First-principles data

We ran r2SCAN meta-GGA on EuMg5Bi2Sb2 in P-3m1 and found that its bulk modulus is 42 GPa.